First-principles data

Calculations on Pt3VS8 (space group C2/m) with HSE yield a largest spin moment on one atom of 1.573 μB.
Calculations on NpBr4 (space group I4_1/amd) (+2.25% equibiaxial strain in (100)) with r²SCAN yield a largest spin moment on one atom of 3.097 μB, an energy relative to the unstrained cell of 6.359 meV/atom and a mean in-plane stress, positive in tension of 1.340 GPa.